{"compound": "tetragonal Zn₄SeS₃", "space_group": "I4̄2m, tetragonal", "method": "derived from HSE06 and from an estimate of the branch point (r2SCAN)", "shifted branch-point energy relative to the conduction band minimum [eV]": -1.290}
{"compound": "Mg2ZnSe2S", "space_group": "Cmc21", "method": "derived from HSE06 and from an estimate of the branch point (r2SCAN)", "shifted branch-point energy relative to the conduction band minimum [eV]": -1.390}
{"compound": "CuAu-I ordered InGaAs2", "space_group": "P-4m2", "method": "derived from HSE06 and from an estimate of the branch point (r2SCAN+rVV10)", "shifted branch-point energy relative to the conduction band minimum [eV]": -0.28}